crystal  case  functional  remark  lower estimate of log10 of the relative uptake rate, Mo(110) vs. SiO$_2$, at T = 250 °C  lower estimate of log10 of the relative uptake rate, Mo(110) vs. SiO$_2$, at T = 350 °C  upper bound of log_10(r_Mo(110)/r_SiO$_2$), r = uptake rate, at 250 °C  upper bound of log_10(r_Mo(110)/r_SiO$_2$), r = uptake rate, at 350 °C
bare Mo(110) vs. a-SiO$_2$ (4.1 OH/nm²)  initial uptake of tricarbonyl(trimethylenemethane)ruthenium after the inhibitor aniline (100 Pa; a layer with a one-molecule gap in each cell wherever it stays), p$_{precursor}$ = 10 Pa  transition-state theory on rev-vdW-DF2//r2SCAN+rVV10 (no better than guessing on published processes)  this method missed its lab check on sticking probabilities; first steps on ideal surfaces, not a film's selectivity; one patch of a glass that a learned potential made; the limits are for a further step that takes 1 s or no time; the reference surface relaxed to a lower form; the slab has a lower form; this approach missed its lab check on selectivity; uptake on Mo(110) may be too high  7.9  7.5  10.3  11.6